{"formula": "a-SiO₂ (4.1 OH/nm²)", "case": "reaction Ru(tmm)(CO)3 → Ru(tmm)(CO)2* + CO (Ru(tmm)(CO)3 = tricarbonyl(trimethylenemethane)ruthenium) at a full inhibitor layer of trimethoxy(propyl)silane (bound by Si(nPr)(OMe)3 + H* → SiC5H13O2* + CH4O; 2.8 per nm²), less one molecule per cell,, 1.45 nm² supercell, gas pressure 10 Pa", "xc": "transition-state theory on HSE06-D3(BJ)//r2SCAN+rVV10", "remark": "not checked against measurements; an unconfirmed saddle; one patch of a glass that a learned potential made; the slab has a lower form; with estimated vibrations", "Arrhenius activation energy of the reaction from the adsorbed state at 250 °C [eV]": 1.93, "log10 of the first-order rate constant for reaction of the adsorbed species, in s⁻¹, at 250 °C": -6.6, "log10 of the reverse rate constant in s⁻¹ at 250 °C": 8.5, "log10 of the reaction probability per impingement at T = 250 °C": -17.2}